Calculated properties

Q: What does DFT (PBE) give for cubic AgMn₂Te₄ (Fd3̄m)?
A: The volume per atom is 28 A^3/atom.